Computed values

RPBE//r2SCAN+rVV10 predicts that the reaction As2(g) → As2* (adsorption of a growth species) on clean (111)A surface of InP with 2×2 reconstruction (surface cell area 1.80 nm²) (remark: not checked against measurements) has an adsorbate binding energy E_b (negative if bound) of -0.70 eV.
HSE06-D3(BJ)//r2SCAN+rVV10 gives the reaction Si2H6(g) → Si2H5* + H* (dissociative adsorption; Si2H5 goes to the Ge atom and H to the B atom) at the two atoms of one dimer (bare Ge and bare B) on clean Ge(001)-2×1 (2.56 nm² cell) (remark: not checked against measurements) an adsorption energy prior to reaction, negative for binding of -0.74 eV and an E(product, best site found) − E(separated reactants) of -2.13 eV.